Computed values

formula & symmetry & functional & theoretical smallest direct gap [eV] \\
\hline
CdZnO2 & P3m1 & HSE06 & 1.432 \\
Li$_8$HfO$_6$ & R$\bar{3}$, no. 148 & PBE & 5.795 \\